DFT results

Task: estimate the hybrid DFT (HSE06) result for AlO [#71].
Answer: calculated minimum direct energy gap 3.291 eV

Q: What does DFT (r2SCAN) give for Ru2GaAl [P4/mmm]?
A: The crystal density is 9.272 g/cm3, the mean nearest-neighbour (NN) spacing is 2.590 Å, the a-axis lattice constant is 2.992 Å, the cell length c is 5.977 Å and the Ru-site bond length averaged over the 8 nearest neighbours is 2.590 Å.